Computed values

At the transition-state theory on optB88-vdW//r2SCAN+rVV10 level, the reaction OH* + EtOH → OEt* + H2O (EtOH = ethanol) on OH-terminated amorphous TiO$_2$ (4.1 OH nm⁻²) (1.46 nm² surface unit cell, gas-phase pressure of 10 Pa) (remark: r2SCAN+rVV10 missed its lab check on sticking probabilities; a lower path may exist; one patch of a glass that a learned potential made; the saddle may be that of another motion) shows a log10(r$_{net}$ / s⁻¹) per site at 150 °C, competing reactions neglected of 3.8, a log10(r$_{net}$ / s⁻¹) per site at 250 °C, competing reactions neglected of 3.9, a log10(r$_{net}$ / s⁻¹) per site at 350 °C, competing reactions neglected of 3.8 and a log10(r$_{net}$ / s⁻¹) per site at 450 °C, competing reactions neglected of 3.7.